Crystal & System & Method & Remark & Result \\
\hline
tin-doped zinc blende ZnO, 4.17% of cation sites, with vacancy compensation on 4.17% of cation sites & zero pressure, one Zn₄₄Sn₂O₄₈ SQS & r2SCAN+rVV10 & - & volume per cation site 23.57 Å³ \\
antipolar orthorhombic (Pbca) HfO2 with Sr on 3.12% of the cation sites and Mo on 3.12% of the cation sites & stress-free, one quasi-random Hf30SrMoO64 cell & r2SCAN+rVV10 & - & volume per cation site 33.10 Å³ \\
AlN (wurtzite), Ca content 8.33% and Ti content 8.33% of cation sites & film orientation (0001), biaxial strain +3%, one Al₄₀Ca₄Ti₄N₄₈ SQS, switching path: uniform, via layered hexagonal & r2SCAN+rVV10 & - & volume per cation site (at the transition state) 20.13 Å³; c/a ratio (at the transition state) 1.323; calculated band gap (at the transition state) 1.33 eV \\
zb-GaN:Be,Ge with Be on 16.7% and Ge on 16.7% of cation sites & zero pressure, one Ga₃₂Be₈Ge₈N₄₈ SQS & r2SCAN+rVV10 & - & volume per cation site 21.25 Å³ \\
magnesium-doped Hf₀.₅Zr₀.₅O₂, antipolar orthorhombic phase (Pbca), 3.12% of cation sites doped, 1.56% of oxygen sites vacant as compensation & Zr₁₆Hf₁₅MgO₆₃ SQS supercell, one configuration, matched to the polar phase's (001) plane at +3% biaxial strain, own lowest-energy orientation & r2SCAN+rVV10 & - & volume per cation site 34.29 Å³; mean in-plane stress (positive if tensile) 10.3 GPa \\
rock salt Zn0.67Mg0.33O with Si on 2.08% of the cation sites and compensating vacancies on 2.08% of the cation sites & stress-free, one quasi-random Zn30Mg16SiO48 cell & r2SCAN+rVV10 & - & volume per cation site 18.87 Å³ \\
polar orthorhombic (Pca21) HfO2 with Ca on 3.12% of the cation sites and Ta on 6.25% of the cation sites & stress-free, one quasi-random Hf29Ta2CaO64 cell, uniform polarization reversal through the tetragonal structure & r2SCAN+rVV10 & - & volume per cation site (at the transition state) 33.21 Å³; calculated band gap (at the transition state) 4.42 eV \\
antipolar orthorhombic (Pbca) Hf0.5Zr0.5O2 with Se on 6.25% of the anion sites & zero pressure, one Hf₁₆Zr₁₆O₆₀Se₄ SQS & r2SCAN+rVV10 & the antipolar phase is strongly distorted & volume per cation site 34.88 Å³ \\
GaN (wurtzite), Li content 8.33% and Ti content 16.7% of cation sites & zero pressure, one Ga₃₆Ti₈Li₄N₄₈ SQS & r2SCAN+rVV10 & - & volume per cation site 22.91 Å³; c/a ratio 1.606; mean internal parameter u 0.3795 \\
zirconium-doped wurtzite AlN (6.25% of the cation sites) with 2.08% compensating cation vacancies & film orientation (0001), biaxial strain -1%, one Al₄₄Zr₃N₄₈ SQS, switching path: uniform, via layered hexagonal & r2SCAN+rVV10 & - & volume per cation site (at the transition state) 18.93 Å³; c/a ratio (at the transition state) 1.443; calculated band gap (at the transition state) 2.84 eV \\
Pca2₁ Hf₀.₅Zr₀.₅O₂ & Hf₁₆Zr₁₆O₆₄ SQS (one configuration), (101) film strained biaxially by +2%, collective polarization reversal, o-t-o path & r2SCAN+rVV10 & the tetragonal structure is distorted & volume per cation site (at the transition state) 33.97 Å³; calculated band gap (at the transition state) 4.69 eV \\
ferroelectric orthorhombic ZrO₂ (space group Pca21) with 3.12% of the anion sites occupied by N and 3.12% by Cl & no external stress, supercell composition Zr₃₂O₆₀N₂Cl₂ & r2SCAN+rVV10 & - & volume per cation site 34.56 Å³; mean polar displacement of the anions from their fluorite sites 0.302 Å \\
polar o-ZrO₂ co-doped with cation-site V (3.12%) and anion-site N (1.56%) & zero pressure, one Zr₃₁VO₆₃N SQS & r2SCAN+rVV10 & - & volume per cation site 33.86 Å³; mean polar displacement of the anions from their fluorite sites 0.275 Å \\
cubic rocksalt (B1) GaN with strontium and zirconium substituting 4.17% and 4.17% of the cations, respectively & zero pressure, one Ga₄₄Sr₂Zr₂N₄₈ SQS & r2SCAN+rVV10 & - & volume per cation site 19.67 Å³ \\
Ce-alloyed polar Pca2₁ Hf₀.₅Zr₀.₅O₂ with Ce on 12.5% of cation sites & Hf₁₄Zr₁₄Ce₄O₆₄ SQS supercell, one configuration, matched to the polar phase's (001) plane at -2% biaxial strain, own lowest-energy orientation & r2SCAN+rVV10 & - & volume per cation site 34.36 Å³; mean in-plane stress (positive if tensile) -1.5 GPa \\
Ti-alloyed polar Pca2₁ ZrO₂ with Ti on 12.5% of cation sites & Zr₂₈Ti₄O₆₄ SQS supercell, one configuration, matched to the polar phase's (111) plane at 0% biaxial strain, own lowest-energy orientation & r2SCAN+rVV10 & - & volume per cation site 33.33 Å³; mean in-plane stress (positive if tensile) -0.4 GPa \\